{"formula": "KBaLaTeO6", "sg": "P21", "xc": "r²SCAN", "magnetization M [μB per atom]": 0.00}
{"formula": "TmPdGe (thulium palladium germanide)", "sg": "Imm2", "xc": "GGA-PBE", "remark": "4f moments left out", "magnetization M [μB per atom]": 0.00}
{"formula": "Cs₂NaGaH₆ (cesium sodium gallium hydride)", "sg": "Fm3̄m", "xc": "r²SCAN", "magnetization M [μB per atom]": 0.00}
{"formula": "LiCo₂TeO₆", "sg": "R3", "xc": "r2SCAN+U", "remark": "the magnetic order is undecided", "magnetization M [μB per atom]": 0.30}
{"formula": "Sr₂Cu₆P₅ (strontium copper phosphide)", "sg": "I4/mmm", "xc": "r²SCAN", "magnetization M [μB per atom]": 0.00}
{"formula": "Mn₃Ir₃Ge₂B", "sg": "P6̄2m", "xc": "r²SCAN", "magnetization M [μB per atom]": 1.44}
{"formula": "AcPoCl", "sg": "Pnma", "xc": "r2SCAN+rVV10", "magnetization M [μB per atom]": 0.00}
{"formula": "AgRuF8", "sg": "P4/nmm", "xc": "GGA-PBE", "magnetization M [μB per atom]": 0.22}
{"formula": "Ba₂ScIrO₆ (barium scandium iridium oxide)", "sg": "Fm3̄m", "xc": "GGA-PBE", "magnetization M [μB per atom]": 0.20}
{"formula": "Mn-Co-Be-Zn compound Mn₂Co₄BeZn", "sg": "P4/mmm", "xc": "r²SCAN", "magnetization M [μB per atom]": 1.29}
{"formula": "NaVAs (sodium vanadium arsenide)", "sg": "P4/nmm", "xc": "r2SCAN+rVV10", "magnetization M [μB per atom]": 0.00}
{"formula": "CsHg2Cl3", "sg": "P4/mmm", "xc": "HSE", "magnetization M [μB per atom]": 0.00}
{"formula": "TiBeP (titanium beryllium phosphide)", "sg": "P4/nmm", "xc": "r²SCAN", "magnetization M [μB per atom]": 0.00}
{"formula": "Cu₂SiSe₂S", "sg": "Cc", "xc": "HSE", "magnetization M [μB per atom]": 0.00}
{"formula": "BaPt(CN)₄", "sg": "P4/mmm", "xc": "r²SCAN", "magnetization M [μB per atom]": 0.00}
{"formula": "Cs₂Zn₃Nb₂S₉ (cesium zinc niobium sulfide)", "sg": "P1", "xc": "r²SCAN", "magnetization M [μB per atom]": 0.00}